First-principles data

Crystal & Symmetry & System & Method & Relative change in the (0001) interplanar spacing [%] \\
\hline
GaPtMn & P6$_3$/mmc & -0.8% (0001) biaxial strain & LDA & 0.661 \\
VMoS$_2$Se$_2$ & P$\bar{6}$m2 & -1.2% (0001) biaxial strain & PBE+D3(BJ) & 0.479 \\
MoNbSe$_4$ & P$\bar{6}$m2 & -1.2% (0001) biaxial strain & rev-vdW-DF2 & 0.444 \\
Hf$_2$P & P$\bar{6}$2m & -1.5% (0001) biaxial strain & r2SCAN & 1.241 \\
In$_2$SbI & P6$_3$mc & +1% (0001) biaxial strain & PBE+D3(BJ) & -0.715 \\
MgZnO2 & P3m1 & +3.6% biaxial strain in the (0001) plane & PBE & -4.625 \\
ordered Hg$_{0.8}$Zn$_{0.2}$Se & R3m & -1% (0001) biaxial strain & PBEsol & 0.874 \\
Ga4TeSeS2 & P3m1 & +0.8% biaxial strain in the (0001) plane & PBE+D3(BJ) & -0.536 \\
α-gallium phosphate & P3$_1$21 & +2.4% (0001) biaxial strain & PBE & -1.252 \\
FeLa$_2$LiO$_6$ & R$\bar{3}$ & -2.4% (0001) biaxial strain & r2SCAN & 1.593 \\
YNi5 & P6/mmm & +2% biaxial strain in the (0001) plane & PBEsol & -1.327 \\
InAg$_4$Mg$_3$ & R$\bar{3}$m & +0.5% (0001) biaxial strain & r2SCAN & -0.226 \\